Computed values

Q: What does HSE06 ΔSCF on r²SCAN geometries give for an In atom (neighbours O at 2.05, 2.06, 2.08 and 2.08 Å; nearest metal Zn at 3.00 Å; 2.4 Å from the defect) at an O vacancy (charge +2; the missing O was bonded to 1 In and 2 Zn; nearest metals Zn at 1.9 Å, Zn at 2.3 Å, In at 2.4 Å, Zn at 3.3 Å and In at 3.3 Å) in amorphous phase of InGaZnO₄ (270 K/ps quench) (remark: not checked against measurements; a learned potential made the glass; without the cell's charged background, about 0.2 eV higher per unit of positive charge)?
A: The core-level In 3d binding-energy shift (relative to its element's mean in the defect-free film) is 0.88 eV.